{"compound": "hydroxylated monoclinic ZrO2 (-111) facet with 4.5 μ-OH groups per nm²", "system": "N atom (bonded to 2 C and Zr; one of 2 alike) of intact adsorbed Zr(NMe2)4, adsorbed at a surface density of 0.75 × 10¹⁴ per cm²", "method": "r²SCAN+rVV10", "remark": "a bond of the surface opens", "shortest N-C bond distance [Å]": 1.44, "d_max(N–C) [Å]": 1.45, "bonded N–Zr distance [Å]": 2.07, "perpendicular height above the outermost heavy atom of the adsorbate-free substrate [Å]": 3.4}
{"compound": "hydroxylated (0001) surface of hexagonal La2O3 with 10.0 OH groups per nm²", "system": "N atom (in C6H17HfN2O; bonded to 2 C and Hf; accepting an H bond from O; one of 2 alike) of the adsorbed product of the step O-Hf(NEtMe)3* + H2O → O-Hf(NEtMe)2(OH)* + HNEtMe (earlier: Hf(NEtMe)4 binds at O-H and loses NEtMe as HNEtMe), adsorbed at a surface density of 0.83 × 10¹⁴ per cm²", "method": "r²SCAN+rVV10", "remark": "one of several forms of this termination; the surface is metastable, as it has a lower form; the product may have lower forms", "shortest N-C bond distance [Å]": 1.44, "d_max(N–C) [Å]": 1.45, "bonded N–Hf distance [Å]": 2.15, "H···A hydrogen-bond length (accepted from O) [Å]": 2.13, "perpendicular height above the outermost heavy atom of the adsorbate-free substrate [Å]": 2.5}